{"formula": "amorphous SiO2 with a surface OH density of 4.1 nm⁻²", "case": "band of the umbrella of CH3 bonded to C (mixed with the wag of CH2 bonded to C and N; 2 modes per cell) at the reacting site after the step O-H* + SiMe3(NEt2) → O-SiMe2(NEt2)* + CH4, simulation cell of 1.5 nm²", "xc": "r2SCAN+rVV10", "remark": "not checked against measurements; one small patch, and a learned potential made the glass; the product may have lower forms", "IR intensity per cell with the field normal to the surface [km/mol]": 7.4}